Relaxed structures from a DFT study of S on P's site at the perfect screw dislocation in InP (F-43m)

They can include metastable forms and reference structures, such as a clean host or a free molecule. Learned potentials proposed many of the starting structures, and made any amorphous part.

The defect in the dipole's cell (In288P287S, charge +1), relaxed in r2SCAN:
576
Lattice="22.1075 -20.4519 2.0873 21.4886 20.4519 -2.0897 0 0 16.707" pbc="T T T"
In 31.326 10.644 -1.031
P 14.4 9.721 -0.802
P 28.904 9.838 -0.809
In 14.393 7.165 -0.712
P 19.251 6.377 -0.551
P 26.493 6.442 -0.629
P 21.651 9.808 -0.573
In 16.806 10.59 -0.635
In 24.058 10.681 -0.622
P 16.81 13.147 -0.592
In 26.463 14.11 -0.642
In 21.655 7.253 -0.538
P 24.053 13.238 -0.538
In 19.213 14.025 -0.5
P 19.193 16.579 -0.328
In 21.59 17.467 -0.314
In 42.363 0.421 0.026
P 21.49 20.013 -0.019
In 6.02 0.498 0.109
In 35.093 0.325 0.153
P 26.753 -3.785 0.401
In 14.697 -3.075 0.408
P 5.916 3.036 0.416
In 29.164 -2.921 0.499
In 37.444 3.768 0.463
P 32.84 -0.744 0.628
P 35.035 2.873 0.642
P 12.347 -4.047 0.736
In 8.325 3.846 0.678
In 12.287 -6.564 0.816
P 8.329 6.413 0.781
P 31.654 -7.223 0.862
In 32.573 7.221 0.901
P 10.755 9.768 1.018
P 32.555 9.78 1.019
In 10.747 7.203 1.13
P 9.84 -7.252 1.181
In 30.085 3.918 1.236
P 30.136 6.453 1.21
In 34.082 -6.467 1.273
In 13.188 10.542 1.271
In 27.693 10.704 1.307
P 34.082 -3.92 1.367
P 13.228 2.889 1.373
P 15.616 6.335 1.414
P 27.698 13.264 1.41
P 11.147 -0.614 1.519
In 18.024 7.202 1.522
In 25.273 7.29 1.466
P 18.021 9.759 1.468
P 25.28 9.845 1.454
In 20.427 10.634 1.519
In 15.603 13.974 1.499
P 4.944 -3.784 1.647
In 7.341 -2.876 1.566
P 27.71 3.047 1.586
In 15.625 3.777 1.573
P 22.87 6.412 1.557
P 20.421 13.19 1.586
In 22.826 14.067 1.571
In 36.47 -3.062 1.705
P 20.487 2.968 1.72
In 22.881 3.859 1.699
P 22.793 16.619 1.756
In 27.721 0.511 1.908
P 25.366 -0.411 2.033
In 13.456 0.381 1.997
In 20.578 0.424 2.038
P 18.192 -0.467 2.099
P 36.429 -0.513 2.143
In 2.382 0.457 2.086
P 7.234 -0.356 2.175
In 38.808 0.39 2.164
P 20.806 -17.484 2.407
In 23.209 -16.598 2.414
P 23.105 -3.83 2.384
In 18.279 -3.015 2.378
In 25.504 -2.951 2.439
P 15.882 -3.895 2.522
P 38.678 2.933 2.515
In 4.72 3.878 2.522
P 23.184 -14.043 2.564
In 18.342 -13.251 2.607
In 25.593 -13.174 2.643
In 20.744 -9.82 2.611
P 20.733 -7.261 2.555
In 23.139 -6.387 2.563
P 15.93 -14.124 2.712
P 18.334 -10.693 2.665
P 25.593 -10.612 2.67
P 28.014 -7.176 2.719
In 15.895 -6.449 2.662
P 30.469 -3.756 2.699
In 11.036 -3.019 2.695
In 28.002 -9.739 2.812
P 9.551 3.122 2.838
In 33.848 3.777 2.811
In 13.491 -9.859 2.88
P 13.49 -7.305 2.918
In 30.441 -6.341 2.902
P 33.786 6.337 2.946
In 9.481 0.587 3.09
In 31.336 10.668 3.143
P 35.318 -7.365 3.346
In 8.628 -6.33 3.314
P 31.376 3.089 3.285
P 11.985 6.34 3.27
In 28.904 7.29 3.331
In 11.986 3.77 3.389
P 14.397 9.733 3.403
P 28.913 9.844 3.366
P 8.663 -3.757 3.518
In 32.872 -3.069 3.456
P 26.494 6.447 3.547
In 14.399 7.175 3.481
In 26.459 14.1 3.53
P 19.24 6.359 3.629
In 21.644 7.241 3.641
P 21.645 9.798 3.606
In 16.807 10.591 3.551
In 24.052 10.673 3.557
P 16.807 13.147 3.601
P 24.049 13.229 3.639
P 16.847 2.921 3.712
In 26.486 3.9 3.68
In 19.21 14.026 3.687
P 37.717 -3.925 3.754
In 3.705 -2.947 3.783
P 24.1 3.008 3.8
In 19.254 3.802 3.784
In 40.106 -3.026 3.872
In 31.164 0.673 3.851
P 19.185 16.581 3.869
In 21.582 17.472 3.877
P 28.931 -0.423 4.044
P 21.795 -0.445 4.133
In 16.888 0.384 4.127
In 24.162 0.463 4.092
P 14.452 -0.488 4.244
P 40.06 -0.479 4.187
P 3.531 -0.413 4.168
In 42.435 0.423 4.198
In 5.904 0.457 4.25
P 21.485 20.017 4.201
In 35.345 0.397 4.291
P 24.427 -17.449 4.483
In 19.594 -16.636 4.524
P 19.494 -3.874 4.475
In 21.889 -2.99 4.45
In 19.521 -6.428 4.64
P 26.738 -3.792 4.579
In 14.632 -3.032 4.583
P 5.943 3.02 4.596
P 19.564 -14.081 4.68
P 26.804 -14.019 4.737
In 21.972 -13.206 4.659
P 21.96 -10.648 4.703
In 24.37 -9.78 4.744
P 17.117 -7.302 4.735
P 24.361 -7.22 4.672
In 29.155 -2.964 4.688
In 37.46 3.789 4.65
In 14.722 -13.278 4.835
In 17.124 -9.857 4.768
In 26.771 -6.357 4.773
P 33.052 -0.685 4.783
P 35.052 2.9 4.844
In 29.212 -13.171 4.923
P 14.716 -10.727 4.925
P 29.213 -10.614 4.917
P 12.193 -3.778 4.885
In 8.326 3.964 4.899
P 31.647 -7.255 5.038
In 12.232 -6.371 4.984
P 8.317 6.497 4.973
In 32.561 7.221 5.078
In 31.637 -9.818 5.152
P 10.755 9.787 5.201
P 32.55 9.781 5.19
In 10.756 7.224 5.305
P 9.835 -7.219 5.36
In 34.096 -6.577 5.414
P 30.132 6.431 5.389
P 34.157 -4.053 5.475
In 30.093 3.888 5.473
In 13.179 10.579 5.473
In 27.684 10.697 5.478
P 13.21 2.827 5.587
P 15.608 6.313 5.601
In 25.272 7.28 5.647
P 25.275 9.834 5.63
P 27.681 13.251 5.587
In 7.362 -2.92 5.718
P 22.869 6.407 5.733
In 18.017 7.192 5.703
P 18.02 9.752 5.651
In 20.427 10.631 5.698
In 15.591 13.98 5.688
In 22.831 14.071 5.749
P 4.95 -3.799 5.82
In 36.51 -3.092 5.847
P 27.702 3.029 5.761
In 15.61 3.748 5.767
P 20.425 13.189 5.767
P 20.49 2.965 5.894
In 22.885 3.854 5.879
P 22.804 16.625 5.936
In 9.453 0.553 6.044
In 27.708 0.491 6.106
P 18.191 -0.481 6.195
P 25.344 -0.415 6.208
In 20.571 0.418 6.178
P 36.585 -0.551 6.265
P 7.113 -0.414 6.306
In 38.919 0.397 6.315
In 2.385 0.458 6.313
In 13.348 0.344 6.43
In 18.265 -3.024 6.537
P 20.819 -17.484 6.583
In 23.217 -16.6 6.588
P 23.103 -3.833 6.569
In 25.5 -2.95 6.625
P 23.189 -14.046 6.739
P 20.732 -7.26 6.74
In 23.138 -6.389 6.746
P 15.87 -3.909 6.653
P 38.697 2.927 6.686
In 4.72 3.879 6.676
In 18.348 -13.241 6.786
In 25.596 -13.176 6.822
P 25.585 -10.62 6.845
In 20.744 -9.817 6.793
In 15.892 -6.462 6.821
P 15.937 -14.109 6.902
P 18.335 -10.686 6.851
P 27.988 -7.213 6.891
P 30.417 -3.829 6.863
In 13.485 -9.861 7.017
In 27.998 -9.773 6.985
P 13.478 -7.306 7.014
P 32.987 -0.665 7.019
P 9.541 2.989 6.969
In 33.752 3.78 7.01
In 30.408 -6.393 7.074
In 11.041 -3.128 7.127
P 33.773 6.344 7.123
In 31.323 10.647 7.322
In 32.85 -3.189 7.448
P 11.97 6.344 7.444
In 8.608 -6.352 7.503
P 31.334 2.986 7.496
In 11.939 3.777 7.542
In 28.892 7.292 7.499
P 28.901 9.841 7.536
P 35.289 -7.319 7.567
P 11.146 -0.613 7.61
P 14.392 9.737 7.583
P 8.613 -3.795 7.729
P 26.492 6.427 7.722
In 14.389 7.176 7.657
In 16.804 10.592 7.73
In 24.06 10.68 7.732
In 26.466 14.109 7.71
P 19.253 6.373 7.806
In 21.657 7.249 7.819
P 21.654 9.804 7.783
P 16.8 13.151 7.783
P 24.056 13.236 7.817
P 16.883 2.929 7.893
In 26.5 3.875 7.872
In 19.205 14.025 7.864
P 37.683 -3.917 7.954
In 3.717 -2.934 7.957
P 24.1 3.002 7.981
In 19.275 3.822 7.959
P 19.173 16.579 8.048
In 40.077 -3.026 8.061
In 21.574 17.465 8.052
P 28.866 -0.44 8.201
In 35.169 0.337 8.212
P 21.751 -0.439 8.313
In 17.095 0.402 8.297
In 24.135 0.456 8.27
P 14.765 -0.535 8.393
P 39.999 -0.483 8.42
P 3.617 -0.398 8.363
In 42.382 0.418 8.407
In 31.194 0.551 8.388
P 21.469 20.008 8.375
In 6.019 0.5 8.472
P 19.472 -3.867 8.649
In 21.871 -2.985 8.625
P 24.425 -17.445 8.666
In 19.607 -16.631 8.701
In 21.976 -13.208 8.834
In 19.508 -6.422 8.818
P 26.732 -3.81 8.755
In 14.698 -3.075 8.762
In 29.135 -2.938 8.843
P 5.919 3.04 8.774
In 37.42 3.753 8.802
P 19.569 -14.08 8.855
P 26.809 -14.016 8.917
P 21.962 -10.652 8.88
In 17.109 -9.849 8.948
In 24.371 -9.785 8.924
P 17.099 -7.29 8.915
P 24.358 -7.228 8.851
In 14.704 -13.256 9.014
In 26.766 -6.367 8.95
P 35.011 2.834 8.973
In 8.327 3.853 9.034
In 29.211 -13.148 9.136
P 14.691 -10.694 9.102
P 29.215 -10.593 9.109
P 12.347 -4.046 9.089
P 8.332 6.421 9.139
P 31.636 -7.228 9.222
In 12.287 -6.563 9.169
In 31.643 -9.796 9.339
In 32.557 7.237 9.255
P 10.752 9.786 9.38
P 32.554 9.794 9.373
P 9.84 -7.249 9.532
In 10.75 7.218 9.488
In 34.044 -6.416 9.599
In 30.129 3.948 9.601
P 30.122 6.482 9.563
In 13.166 10.619 9.631
P 34.029 -3.83 9.66
P 13.229 2.89 9.728
In 27.694 10.707 9.656
P 15.619 6.336 9.771
In 25.278 7.286 9.817
P 18.025 9.76 9.827
P 25.283 9.842 9.805
P 27.701 13.266 9.761
In 7.344 -2.876 9.919
P 11.149 -0.613 9.872
P 27.745 3.011 9.936
In 15.626 3.777 9.929
P 22.875 6.408 9.911
In 18.027 7.202 9.879
In 20.431 10.633 9.874
P 20.423 13.188 9.941
In 15.574 14.011 9.855
In 22.828 14.064 9.925
P 4.947 -3.786 10.001
In 36.449 -3.042 10.022
P 20.49 2.965 10.076
In 22.884 3.854 10.056
P 22.794 16.616 10.111
In 27.698 0.447 10.284
P 36.251 -0.5 10.394
P 25.327 -0.419 10.388
In 13.458 0.382 10.351
In 20.575 0.422 10.4
P 18.19 -0.47 10.456
P 7.238 -0.356 10.531
In 38.69 0.378 10.484
In 2.365 0.455 10.459
P 23.097 -3.838 10.737
In 18.279 -3.018 10.734
P 20.814 -17.485 10.766
In 23.215 -16.597 10.771
In 25.494 -2.953 10.794
P 23.186 -14.042 10.92
P 20.729 -7.267 10.91
In 23.135 -6.392 10.92
P 15.882 -3.895 10.876
P 38.65 2.921 10.856
In 4.719 3.88 10.879
In 18.336 -13.259 10.958
In 25.594 -13.174 10.999
P 18.33 -10.7 11.019
P 25.592 -10.613 11.025
In 20.739 -9.825 10.967
In 15.895 -6.448 11.017
P 30.438 -3.755 11.041
In 11.039 -3.018 11.049
P 15.923 -14.136 11.061
P 28.002 -7.179 11.074
In 33.787 3.791 11.145
In 13.491 -9.854 11.235
In 28 -9.74 11.168
In 31.266 0.565 11.231
P 9.553 3.125 11.192
P 13.491 -7.302 11.273
In 30.421 -6.334 11.259
P 33.789 6.35 11.287
In 9.486 0.589 11.443
In 31.336 10.675 11.499
P 11.986 6.347 11.623
P 35.262 -7.263 11.717
In 8.631 -6.329 11.667
P 31.365 3.085 11.65
In 11.988 3.775 11.742
In 28.9 7.312 11.684
P 14.392 9.757 11.738
P 28.911 9.862 11.721
In 32.829 -3.065 11.778
In 14.396 7.194 11.825
P 8.666 -3.757 11.87
P 26.498 6.444 11.896
In 16.803 10.608 11.899
In 24.058 10.67 11.908
P 16.796 13.168 11.943
In 26.464 14.096 11.883
In 26.503 3.891 11.997
P 19.245 6.357 11.982
In 21.649 7.24 11.993
P 21.651 9.796 11.958
P 24.055 13.226 11.99
In 19.204 14.035 12.033
P 37.644 -3.882 12.118
In 3.706 -2.951 12.137
P 16.851 2.918 12.064
In 19.256 3.801 12.137
In 40.051 -3.014 12.23
P 24.111 3.008 12.153
P 19.169 16.59 12.208
In 21.57 17.471 12.223
P 29.067 -0.343 12.351
P 3.535 -0.418 12.526
P 21.795 -0.444 12.495
In 16.89 0.382 12.483
In 24.163 0.463 12.457
P 21.459 20.017 12.53
P 14.453 -0.488 12.598
P 39.919 -0.469 12.552
In 35.176 0.35 12.611
In 42.332 0.413 12.561
In 5.906 0.457 12.605
S 32.86 -0.679 12.718
P 24.425 -17.45 12.843
P 19.496 -3.875 12.831
In 21.891 -2.989 12.806
In 19.574 -16.648 12.872
P 26.752 -3.776 12.925
In 14.634 -3.032 12.938
P 19.555 -14.091 13.031
In 21.965 -13.21 13.013
P 24.367 -7.215 13.027
In 19.522 -6.428 12.996
In 29.147 -2.859 13.009
P 5.944 3.019 12.95
In 37.428 3.766 12.992
P 26.807 -14.015 13.094
P 21.96 -10.651 13.057
In 17.125 -9.857 13.122
In 24.37 -9.776 13.1
P 17.119 -7.302 13.089
In 26.778 -6.338 13.132
In 14.721 -13.277 13.183
P 12.194 -3.776 13.239
P 35.013 2.873 13.154
In 29.214 -13.16 13.28
P 14.719 -10.726 13.278
P 29.218 -10.601 13.274
In 12.234 -6.368 13.339
In 8.326 3.966 13.253
P 8.319 6.5 13.326
P 31.64 -7.219 13.397
In 32.561 7.223 13.422
In 31.638 -9.786 13.512
P 32.554 9.784 13.543
P 10.757 9.796 13.551
P 9.837 -7.213 13.716
In 30.094 3.905 13.737
P 30.129 6.451 13.736
In 10.757 7.232 13.657
In 34.054 -6.431 13.805
In 13.178 10.6 13.807
In 27.686 10.699 13.838
P 34.031 -3.87 13.925
P 13.211 2.826 13.938
P 15.611 6.313 13.938
P 27.682 13.252 13.946
In 18.017 7.195 14.049
In 25.276 7.28 13.993
P 18.022 9.756 13.992
P 25.277 9.835 13.985
In 20.429 10.633 14.045
In 15.588 14.004 14.034
In 7.367 -2.922 14.07
P 27.711 3.058 14.105
In 15.61 3.748 14.113
P 22.872 6.409 14.087
P 20.427 13.191 14.108
In 22.834 14.07 14.096
P 4.955 -3.803 14.17
In 36.44 -3.044 14.229
P 20.493 2.966 14.247
In 22.888 3.856 14.224
P 22.808 16.625 14.274
In 27.77 0.52 14.373
In 9.458 0.552 14.394
In 20.575 0.42 14.538
P 18.194 -0.48 14.552
P 25.398 -0.397 14.554
P 36.325 -0.512 14.697
P 7.12 -0.416 14.655
In 38.728 0.376 14.697
In 2.366 0.456 14.654
In 13.348 0.344 14.784
P 20.794 -17.49 14.936
In 23.199 -16.608 14.941
P 23.116 -3.825 14.923
In 18.267 -3.023 14.892
P 15.873 -3.908 15.008
In 25.515 -2.936 14.969
P 38.663 2.921 15.038
In 4.713 3.876 15.026
P 23.184 -14.05 15.093
In 18.338 -13.253 15.139
In 20.744 -9.818 15.147
P 20.737 -7.259 15.094
In 23.144 -6.383 15.099
In 25.593 -13.172 15.175
P 18.334 -10.693 15.204
P 25.592 -10.612 15.199
P 28.01 -7.184 15.248
In 15.893 -6.461 15.174
P 30.438 -3.748 15.204
P 15.926 -14.127 15.25
In 28.005 -9.75 15.34
P 9.541 2.987 15.32
In 33.822 3.785 15.338
In 13.487 -9.859 15.369
P 13.48 -7.304 15.368
In 30.427 -6.322 15.433
In 11.041 -3.128 15.481
P 33.785 6.347 15.467
P 31.355 3.101 15.798
P 11.971 6.34 15.792
P 35.288 -7.295 15.897
In 8.608 -6.352 15.86
In 11.939 3.774 15.892
In 28.901 7.288 15.852
In 32.795 -2.952 15.993
P 11.146 -0.613 15.964
P 8.614 -3.795 16.084
P 16.882 2.932 16.243
In 26.486 3.893 16.196
P 37.672 -3.893 16.299
In 3.721 -2.936 16.302
In 31.159 0.665 16.282
P 24.099 3.005 16.332
In 19.274 3.825 16.308
In 40.071 -3.02 16.408
P 28.902 -0.398 16.547
In 17.093 0.405 16.65
In 24.168 0.459 16.613
P 14.765 -0.535 16.747
P 39.975 -0.475 16.735
P 3.619 -0.398 16.696
P 21.776 -0.432 16.666
P 24.416 -17.447 17.015
P 19.48 -3.862 17.003
In 21.879 -2.979 16.977
In 19.581 -16.644 17.052
P 19.56 -14.089 17.208
In 21.969 -13.211 17.187
P 21.965 -10.653 17.233
P 24.37 -7.218 17.204
In 19.512 -6.418 17.17
P 26.806 -14.017 17.268
In 17.114 -9.846 17.3
In 24.374 -9.779 17.276
P 17.103 -7.288 17.268
In 26.78 -6.349 17.304
In 14.714 -13.252 17.365
In 29.208 -13.148 17.488
P 14.696 -10.691 17.453
P 29.216 -10.592 17.46
In 31.642 -9.791 17.689
